## Lu6Cu2ZnAg3 (space group I4mm)
rev-vdW-DF2 results
calculated energy band gap: 0.00 eV